| Crystal | Symmetry | Method | States at the Fermi level [per eV per atom] |
|---|---|---|---|
| MnAu8Ga2 | P-1 | DFT-r2SCAN | 0.26 |
| Ti5Nb2Mo2 | C2/m | DFT-r2SCAN | 1.25 |
| Ti2CrAl | P4/mmm | DFT-r2SCAN | 0.39 |
| Co3Sn4 | R-3m | DFT-r2SCAN | 0.40 |
| TiCrAl | Amm2 | DFT-r2SCAN | 0.63 |
| Nb2Se3 | C2/m | DFT-r2SCAN | 0.37 |
| MnPd4Ag3 | I4/mmm | DFT-r2SCAN | 0.32 |
| zirconium ruthenium phosphide | Pnma | DFT-r2SCAN | 0.60 |
| La6Mg23As | Fm-3m | DFT-r2SCAN | 0.68 |
| Bi2ReO6 | Aea2 | DFT-r2SCAN | 0.29 |
| Li4AgNp3Se8 | R-3m | DFT-r2SCAN | 0.23 |
| ordered Sr0.5Ca0.5Au2 | Immm | DFT-r2SCAN | 0.29 |
| AgRuO3 | Pmmm | DFT-r2SCAN | 0.46 |
| Nb2Co | I4/mcm | DFT-r2SCAN | 0.83 |
| Y6Pt2In | Immm | DFT-r2SCAN | 0.74 |
| CoRh2Al8 | Immm | DFT-r2SCAN | 0.26 |